DFT results

* 10-cation-layer free-standing (110) slab of NaCl-type MgO (Fm-3m), under +2% biaxial strain, clean surfaces: r2SCAN+rVV10 (remark: not checked against measurements) in-plane normal stress of the equally strained bulk along the 3.02 Å lattice vector (positive in tension) 8.53 GPa, bulk stress σ$_{yy}$ at the same strain (y in-plane and perpendicular to the 3.02 Å cell edge, tension positive) 6.94 GPa, absolute off-diagonal in-plane stress σ$_{xy}$ of the equally strained bulk crystal (x ∥ 3.02 Å lattice vector) 0.00 GPa, tensile surface stress along the 3.02 Å in-plane lattice vector (compression negative) -5.22 N/m, surface stress component perpendicular to the 3.02 Å axis (positive in tension) 6.35 N/m, abs. shear surface stress (along the 3.02 Å cell axis) 0.00 N/m